With r2SCAN with HSE06 band edges, we obtain for the Si(111)/WN interface (remark: this method failed its lab check) a barrier height ΦBn of 0.66 eV and a barrier height ΦBp of 0.46 eV.
With r2SCAN, we obtain for amorphous Y0.7Ta0.3O1.8 on GaN (remark: a learned potential made the glass) a density of the dielectric of 6.032 g/cm³ and an electronic dielectric constant of the gate insulator of 3.874.
With r2SCAN+rVV10, we obtain for a film of ZrNi3(10-11) on Ag3Sn(100) a work per unit area to separate the interface into two free surfaces of 3.21 J m⁻², a shortest interatomic distance across the interface of 2.48 angstrom and a contact potential difference Φ(film) − Φ(substrate) of 0.14 eV.
Calculations on a film of YSb(100) on NiBr2(0001) with r2SCAN+rVV10 yield a shortest interatomic distance across the interface of 3.84 angstrom and an interface dipole Δ of -0.83 eV.
With r2SCAN+rVV10 with HSE06 band edges, we obtain for R-3m CdCN2(11-20) on Pnma CaSnO3(001) a VBO (film − the substrate) of 1.29 eV and a CBO (film − the substrate) of 0.68 eV.
With r2SCAN, we obtain for NiSi(101)/Si(111) interface with Pd substituted for Ni (1.95×10¹⁴ atoms/cm²) (remark: a nearly equal site gives another shift; an idealized interface; this method failed its lab check) a segregation energy from bulk NiSi of -0.17 eV and an electron Schottky barrier height shift, doped minus undoped of -0.02 eV.
Calculations on crystalline MoNbC2 on amorphous ZrO2 with 2 O/nm² between them with r2SCAN (remark: a learned potential made the glass) yield a metal work function after separation from the dielectric of 4.931 eV and a work of separation W_sep without relaxation of 2.845 J m⁻².
Calculations on a film of Mo2N(001) on Hf3Te2(001) with r2SCAN+rVV10 yield a work per unit area to separate the interface into two free surfaces of 0.91 J m⁻², a shortest interatomic distance across the interface of 2.86 angstrom and a contact potential difference Φ(film) − Φ(substrate) of -0.24 eV.
With r2SCAN+rVV10, we obtain for Rh(001) on YAlO3(100) (orthorhombic perovskite structure) (remark: this method failed a lab check: a work of adhesion's change between two substrates) a reversible work per unit area to separate the interface into two free surfaces of 1.66 J m⁻², a work of adhesion (lesser of the work of separation and twice the metal surface energy) of 1.66 J m⁻² and a Young contact angle θY of 117 deg.
With r2SCAN+rVV10, we obtain for a film of Cr3C(010) on InSe(0001) (P-6m2) a shortest interatomic distance across the interface of 2.35 angstrom and an interface dipole Δ of -0.46 eV.
With r2SCAN+rVV10, we obtain for a film of SrSn2As2(0001) on MgF2(100) (remark: this method failed a lab check: work of separation) a work per unit area to separate the interface into two free surfaces of 0.18 J m⁻².
Calculations on InGaSb2(100) [zincblende (110)] with a body-centered cubic W(110) overlayer with r2SCAN+rVV10 with HSE06 band edges (remark: this method failed a lab check: a barrier's change between two metals on one substrate) yield a barrier height ΦBn of -0.27 eV and a barrier height ΦBp of 0.39 eV.
With HSE06, we obtain for P substituting for Si at the NiSi2(110)/Si(110) interface (1.59×10¹⁴ atoms/cm²) (remark: a nearly equal site gives another shift; an idealized interface; the same calculation in r2SCAN failed its lab check) an electron injection barrier at the contact of 0.12 eV and a Schottky barrier height to p-type material, φBp of 1.03 eV.
With r2SCAN+rVV10 with HSE06 band edges, we obtain for Pnma CoB(001) on Pca21 ZrO2(100) (remark: this method failed a lab check: a barrier's change between two metals on one substrate) a barrier height ΦBn of 1.70 eV and a barrier height ΦBp of 3.80 eV.
With r2SCAN+rVV10, we obtain for a film of SrHfO3(001) on NiAl(110) (remark: an idealized interface; this method failed its lab check) an inverse areal capacitance of the interface with ions free to relax of 0.9 m²/F and an interface contribution to EOT (relaxed ions) of 0.3 angstrom.
Calculations on a MoSe2/antimonene heterobilayer with HSE06 with r2SCAN's spin-orbit shift yield a calculated band gap of the bottom layer of 1.466 eV and a calculated band gap of the top layer of 1.795 eV.